{"compound": "pair of neutral V and Tc atoms in vacuum", "system": "lowest-energy electronic solution found, vs. two non-interacting atoms", "method": "scalar-relativistic r2SCAN", "remark": "not checked against measurements; r2SCAN's free V atom has a configuration that isn't the lowest in CCSD(T); r2SCAN's free Tc atom has a configuration that isn't the lowest in CCSD(T)", "V(r = 0.9 Å) [eV]": 163.8, "V(r = 1 Å) [eV]": 93.48, "V(r = 1.1 Å) [eV]": 52.52, "V(r = 1.2 Å) [eV]": 27.93, "V(r = 1.3 Å) [eV]": 13.14, "V(r = 1.4 Å) [eV]": 4.516}
{"compound": "pair of neutral Lu and Hf atoms in vacuum", "system": "lowest-energy electronic solution found, vs. two non-interacting atoms", "method": "scalar-relativistic ωB97M-V", "remark": "not checked against measurements", "V(r = 0.9 Å) [eV]": 429.7, "V(r = 1 Å) [eV]": 255.5}
{"compound": "pair of neutral B and Mg atoms in vacuum", "system": "lowest-energy electronic solution found, vs. two non-interacting atoms", "method": "scalar-relativistic PBE0", "remark": "not checked against measurements", "V(r = 0.7 Å) [eV]": 69.76, "V(r = 0.8 Å) [eV]": 45.73, "V(r = 0.9 Å) [eV]": 31.69, "V(r = 1 Å) [eV]": 22.80, "V(r = 1.1 Å) [eV]": 16.63, "V(r = 1.2 Å) [eV]": 12.01}
{"compound": "pair of neutral B and Si atoms in vacuum", "system": "lowest-energy electronic solution found, vs. two non-interacting atoms", "method": "scalar-relativistic PBE0", "remark": "not checked against measurements", "V(r = 0.3 Å) [eV]": 794.8, "V(r = 0.35 Å) [eV]": 561.8, "V(r = 0.4 Å) [eV]": 403.2, "V(r = 0.45 Å) [eV]": 294.0, "V(r = 0.5 Å) [eV]": 218.0, "V(r = 0.6 Å) [eV]": 126.3}
{"compound": "pair of neutral Ga and Pd atoms in vacuum", "system": "lowest-energy electronic solution found, vs. two non-interacting atoms", "method": "scalar-relativistic MP2", "remark": "not checked against measurements", "V(r = 1.3 Å) [eV]": 35.79, "V(r = 1.4 Å) [eV]": 20.98, "V(r = 1.5 Å) [eV]": 11.65, "V(r = 1.6 Å) [eV]": 5.740, "V(r = 1.8 Å) [eV]": -0.234, "V(r = 2 Å) [eV]": -2.287}
{"compound": "an isolated pair of neutral O and Pd atoms", "system": "lowest electronic state found, relative to the separate atoms", "method": "scalar-relativistic LDA", "remark": "not checked against measurements", "V(r = 1.1 Å) [eV]": 21.99, "V(r = 1.2 Å) [eV]": 10.61, "V(r = 1.3 Å) [eV]": 3.714, "V(r = 1.4 Å) [eV]": -0.339, "V(r = 1.5 Å) [eV]": -2.601, "V(r = 1.6 Å) [eV]": -3.751}
{"compound": "pair of neutral Ne and Ga atoms in vacuum", "system": "lowest-energy electronic solution found, vs. two non-interacting atoms", "method": "scalar-relativistic MP2", "remark": "not checked against measurements; less sure, as one determinant describes the pair poorly", "V(r = 0.7 Å) [eV]": 218.5}
{"compound": "pair of neutral Ne and Pt atoms in vacuum", "system": "lowest-energy electronic solution found, vs. two non-interacting atoms", "method": "scalar-relativistic Hartree-Fock", "remark": "not checked against measurements; lacks spin-orbit coupling, which matters here", "V(r = 0.9 Å) [eV]": 141.5, "V(r = 1 Å) [eV]": 89.22, "V(r = 1.1 Å) [eV]": 55.98, "V(r = 1.2 Å) [eV]": 34.98, "V(r = 1.3 Å) [eV]": 21.90, "V(r = 1.4 Å) [eV]": 13.88}
{"compound": "pair of neutral Mg and Ag atoms in vacuum", "system": "lowest-energy electronic solution found, vs. two non-interacting atoms", "method": "scalar-relativistic Hartree-Fock", "remark": "not checked against measurements", "V(r = 1.1 Å) [eV]": 64.37, "V(r = 1.2 Å) [eV]": 41.36, "V(r = 1.3 Å) [eV]": 26.90, "V(r = 1.4 Å) [eV]": 17.78, "V(r = 1.5 Å) [eV]": 11.93, "V(r = 1.6 Å) [eV]": 8.085}
{"compound": "pair of neutral Ni and Bi atoms in vacuum", "system": "lowest-energy electronic solution found, vs. two non-interacting atoms", "method": "scalar-relativistic r2SCAN", "remark": "not checked against measurements; lacks spin-orbit coupling, which matters here", "V(r = 1 Å) [eV]": 196.3, "V(r = 1.1 Å) [eV]": 123.2, "V(r = 1.2 Å) [eV]": 77.53, "V(r = 1.3 Å) [eV]": 48.65, "V(r = 1.4 Å) [eV]": 30.48, "V(r = 1.5 Å) [eV]": 18.91}
{"compound": "pair of neutral Cl and Bi atoms in vacuum", "system": "lowest-energy electronic solution found, vs. two non-interacting atoms", "method": "scalar-relativistic PBE0", "remark": "not checked against measurements", "V(r = 0.7 Å) [eV]": 694.0, "V(r = 0.8 Å) [eV]": 424.6, "V(r = 0.9 Å) [eV]": 269.4}
{"compound": "pair of neutral Ca and Ge atoms in vacuum", "system": "lowest-energy electronic solution found, vs. two non-interacting atoms", "method": "scalar-relativistic ωB97M-V", "remark": "not checked against measurements", "V(r = 0.2 Å) [eV]": 11712.6, "V(r = 0.25 Å) [eV]": 7138.6, "V(r = 0.3 Å) [eV]": 4619.1, "V(r = 0.35 Å) [eV]": 3160.1, "V(r = 0.4 Å) [eV]": 2265.0, "V(r = 0.45 Å) [eV]": 1650.1}
{"compound": "pair of neutral Sc and La atoms in vacuum", "system": "lowest-energy electronic solution found, vs. two non-interacting atoms", "method": "scalar-relativistic ωB97M-V", "remark": "not checked against measurements", "V(r = 1.3 Å) [eV]": 50.54, "V(r = 1.4 Å) [eV]": 33.88, "V(r = 1.5 Å) [eV]": 22.66, "V(r = 1.6 Å) [eV]": 14.95, "V(r = 1.8 Å) [eV]": 5.515, "V(r = 2 Å) [eV]": 1.101}
{"compound": "isolated Rb⁰–Rb⁰ atom pair", "system": "lowest-energy electronic solution found, vs. two non-interacting atoms", "method": "scalar-relativistic ωB97M-V", "remark": "not checked against measurements", "V(r = 1.3 Å) [eV]": 72.60, "V(r = 1.4 Å) [eV]": 52.08, "V(r = 1.5 Å) [eV]": 37.70, "V(r = 1.6 Å) [eV]": 27.44, "V(r = 1.8 Å) [eV]": 14.60, "V(r = 2 Å) [eV]": 7.738}
{"compound": "pair of neutral Ag and Pt atoms in vacuum", "system": "lowest-energy electronic solution found, vs. two non-interacting atoms", "method": "scalar-relativistic PBE0", "remark": "not checked against measurements", "V(r = 0.9 Å) [eV]": 446.5, "V(r = 1 Å) [eV]": 278.2}
{"compound": "pair of neutral Cl and Br atoms in vacuum", "system": "lowest-energy electronic solution found, vs. two non-interacting atoms", "method": "scalar-relativistic PBE0", "remark": "not checked against measurements", "V(r = 1.1 Å) [eV]": 72.25, "V(r = 1.2 Å) [eV]": 45.52, "V(r = 1.3 Å) [eV]": 27.86, "V(r = 1.4 Å) [eV]": 16.33, "V(r = 1.5 Å) [eV]": 8.881, "V(r = 1.6 Å) [eV]": 4.126}
{"compound": "pair of neutral Pd and Sb atoms in vacuum", "system": "lowest-energy electronic solution found, vs. two non-interacting atoms", "method": "scalar-relativistic PBE0", "remark": "not checked against measurements", "V(r = 2.4 Å) [eV]": -1.704}
{"compound": "pair of neutral O and Ne atoms in vacuum", "system": "lowest-energy electronic solution found, vs. two non-interacting atoms", "method": "scalar-relativistic r2SCAN", "remark": "not checked against measurements", "V(r = 0.07 Å) [eV]": 10407.7, "V(r = 0.1 Å) [eV]": 6186.0, "V(r = 0.125 Å) [eV]": 4335.8, "V(r = 0.15 Å) [eV]": 3187.8, "V(r = 0.2 Å) [eV]": 1920.3, "V(r = 0.25 Å) [eV]": 1262.4}
{"compound": "pair of neutral Sr and Au atoms in vacuum", "system": "lowest-energy electronic solution found, vs. two non-interacting atoms", "method": "scalar-relativistic r2SCAN", "remark": "not checked against measurements", "V(r = 0.8 Å) [eV]": 661.9, "V(r = 0.9 Å) [eV]": 403.5, "V(r = 1 Å) [eV]": 249.7, "V(r = 1.1 Å) [eV]": 157.3, "V(r = 1.2 Å) [eV]": 100.5, "V(r = 1.3 Å) [eV]": 64.79}
{"compound": "pair of neutral Co and Mo atoms in vacuum", "system": "lowest-energy electronic solution found, vs. two non-interacting atoms", "method": "scalar-relativistic Hartree-Fock", "remark": "not checked against measurements", "V(r = 0.6 Å) [eV]": 1001.3, "V(r = 0.7 Å) [eV]": 537.9, "V(r = 0.8 Å) [eV]": 301.1, "V(r = 0.9 Å) [eV]": 176.7, "V(r = 1 Å) [eV]": 107.8, "V(r = 1.1 Å) [eV]": 67.14}
{"compound": "an isolated pair of neutral As and W atoms", "system": "lowest electronic state found, relative to the separate atoms", "method": "scalar-relativistic CCSD(T)", "remark": "not checked against measurements; lacks spin-orbit coupling, which matters here; less sure, as one determinant describes the pair poorly", "V(r = 1.2 Å) [eV]": 75.84}
{"compound": "pair of neutral C and Sb atoms in vacuum", "system": "lowest-energy electronic solution found, vs. two non-interacting atoms", "method": "scalar-relativistic MP2", "remark": "not checked against measurements", "V(r = 0.5 Å) [eV]": 662.2, "V(r = 0.6 Å) [eV]": 375.5, "V(r = 0.7 Å) [eV]": 221.3, "V(r = 0.8 Å) [eV]": 136.1, "V(r = 0.9 Å) [eV]": 85.98, "V(r = 1 Å) [eV]": 54.64}
{"compound": "an isolated pair of neutral Mn and Ni atoms", "system": "lowest electronic state found, relative to the separate atoms", "method": "scalar-relativistic CCSD(T)", "remark": "not checked against measurements", "V(r = 1.3 Å) [eV]": 15.40, "V(r = 2 Å) [eV]": -0.349}
{"compound": "pair of neutral Ar and I atoms in vacuum", "system": "lowest-energy electronic solution found, vs. two non-interacting atoms", "method": "scalar-relativistic Hartree-Fock", "remark": "not checked against measurements", "V(r = 1.2 Å) [eV]": 90.20, "V(r = 1.3 Å) [eV]": 62.64, "V(r = 1.4 Å) [eV]": 43.77, "V(r = 1.5 Å) [eV]": 31.04, "V(r = 1.6 Å) [eV]": 22.48, "V(r = 1.8 Å) [eV]": 12.28}
{"compound": "pair of neutral Cr and Lu atoms in vacuum", "system": "lowest-energy electronic solution found, vs. two non-interacting atoms", "method": "scalar-relativistic PBE0", "remark": "not checked against measurements", "V(r = 0.7 Å) [eV]": 629.9, "V(r = 0.8 Å) [eV]": 355.4, "V(r = 0.9 Å) [eV]": 204.7, "V(r = 1 Å) [eV]": 121.6, "V(r = 1.1 Å) [eV]": 74.18, "V(r = 1.2 Å) [eV]": 45.84}
{"compound": "pair of neutral As and Ta atoms in vacuum", "system": "lowest-energy electronic solution found, vs. two non-interacting atoms", "method": "scalar-relativistic r2SCAN", "remark": "not checked against measurements", "V(r = 0.8 Å) [eV]": 481.4, "V(r = 0.9 Å) [eV]": 294.5}
{"compound": "pair of neutral Xe and Bi atoms in vacuum", "system": "lowest-energy electronic solution found, vs. two non-interacting atoms", "method": "scalar-relativistic LDA", "remark": "not checked against measurements", "V(r = 0.9 Å) [eV]": 619.8, "V(r = 1 Å) [eV]": 397.4, "V(r = 1.1 Å) [eV]": 260.0}
{"compound": "pair of neutral Sc and Co atoms in vacuum", "system": "lowest-energy electronic solution found, vs. two non-interacting atoms", "method": "scalar-relativistic Hartree-Fock", "remark": "not checked against measurements", "V(r = 1.1 Å) [eV]": 39.03, "V(r = 1.2 Å) [eV]": 25.19, "V(r = 1.3 Å) [eV]": 17.09, "V(r = 1.4 Å) [eV]": 12.66, "V(r = 1.5 Å) [eV]": 10.19, "V(r = 1.6 Å) [eV]": 8.177}
{"compound": "an isolated pair of neutral Co and Re atoms", "system": "lowest electronic state found, relative to the separate atoms", "method": "scalar-relativistic LDA", "remark": "not checked against measurements", "V(r = 0.3 Å) [eV]": 10987.3, "V(r = 0.35 Å) [eV]": 7248.5, "V(r = 0.4 Å) [eV]": 4885.1, "V(r = 0.45 Å) [eV]": 3401.7, "V(r = 0.5 Å) [eV]": 2435.3, "V(r = 0.6 Å) [eV]": 1303.6}
{"compound": "pair of neutral Mg and Au atoms in vacuum", "system": "lowest-energy electronic solution found, vs. two non-interacting atoms", "method": "scalar-relativistic MP2", "remark": "not checked against measurements", "V(r = 2 Å) [eV]": -0.623, "V(r = 2.2 Å) [eV]": -1.640}
{"compound": "an isolated pair of neutral Kr and Nb atoms", "system": "lowest electronic state found, relative to the separate atoms", "method": "scalar-relativistic ωB97M-V", "remark": "not checked against measurements", "V(r = 0.3 Å) [eV]": 9267.0, "V(r = 0.35 Å) [eV]": 6178.9, "V(r = 0.4 Å) [eV]": 4319.2, "V(r = 0.45 Å) [eV]": 3154.1, "V(r = 0.5 Å) [eV]": 2271.0, "V(r = 0.6 Å) [eV]": 1223.8}
{"compound": "an isolated pair of neutral Ne and Cr atoms", "system": "lowest electronic state found, relative to the separate atoms", "method": "scalar-relativistic r2SCAN", "remark": "not checked against measurements", "V(r = 1.5 Å) [eV]": 5.291, "V(r = 1.6 Å) [eV]": 3.605, "V(r = 1.8 Å) [eV]": 1.600, "V(r = 2 Å) [eV]": 0.766, "V(r = 2.2 Å) [eV]": 0.394, "V(r = 2.4 Å) [eV]": 0.212}